Computed values

| crystal | space group | case | theory | remark | result |
|---|---|---|---|---|---|
| Au3AgIn3Bi2 | #20 | - | LDA | - | electronic DOS in a window of about ±0.4 eV centered on the Fermi energy 0.374 states/eV per atom |
| CsUAgSe3 | Cmcm | - | AM05 | - | electronic DOS in a window of about ±0.4 eV centered on the Fermi energy 1.092 states/eV per atom; spin polarization ratio near the Fermi energy 99.32 %; highest spin magnetic moment among all atomic sites 2.076 μ_B |
| Co21NiPt2 | #71 | - | rMS-RPBEl | - | electronic DOS in a window of about ±0.4 eV centered on the Fermi energy 0.881 states/eV per atom; spin polarization ratio near the Fermi energy -66.63 %; highest spin magnetic moment among all atomic sites 1.849 μ_B |
| Au3NbTe4 | #46 | - | MVS | - | electronic DOS in a window of about ±0.4 eV centered on the Fermi energy 0.449 states/eV per atom |
| In6O | #166 | - | GGA-PBEsol | - | electronic DOS in a window of about ±0.4 eV centered on the Fermi energy 0.396 states/eV per atom |
| Fe14CoPb | Cmmm | - | r²SCAN | - | electronic DOS in a window of about ±0.4 eV centered on the Fermi energy 0.535 states/eV per atom; spin polarization ratio near the Fermi energy -40.98 %; highest spin magnetic moment among all atomic sites 2.699 μ_B |
| Co7Ni5 | #25 | - | rev-vdW-DF2 | - | electronic DOS in a window of about ±0.4 eV centered on the Fermi energy 1.181 states/eV per atom; spin polarization ratio near the Fermi energy -60.44 %; highest spin magnetic moment among all atomic sites 1.627 μ_B |
| BaIn2 | #74 | - | GGA-PBEsol | - | electronic DOS in a window of about ±0.4 eV centered on the Fermi energy 0.327 states/eV per atom; G_VRH 25.33 GPa; polycrystalline Young's modulus (Hill) 61.62 GPa; ν_H 0.216; longitudinal sound velocity v_l (polycrystalline) 3.277 km/s; isotropic aggregate V_S 1.971 km/s |
| Mn4P3 | #12 | pressure: 6 GPa | HSE06 | - | electronic DOS in a window of about ±0.4 eV centered on the Fermi energy 0.351 states/eV per atom; spin polarization ratio near the Fermi energy -23.38 %; highest spin magnetic moment among all atomic sites 3.489 μ_B |
| Zr2MoSn2Se10 | P3m1 | - | HSE06 | - | electronic DOS in a window of about ±0.4 eV centered on the Fermi energy 0.125 states/eV per atom |
| MgNi2O3 | #15 | - | GGA-PBEsol | not the ground state | electronic DOS in a window of about ±0.4 eV centered on the Fermi energy 0.447 states/eV per atom; spin polarization ratio near the Fermi energy -18.22 %; highest spin magnetic moment among all atomic sites 1.380 μ_B; energy difference ΔE with respect to the Immm ordered configuration 2.038 meV per atom |
| HfTi3Co2Au2 | #8 | - | WC | - | electronic DOS in a window of about ±0.4 eV centered on the Fermi energy 0.857 states/eV per atom |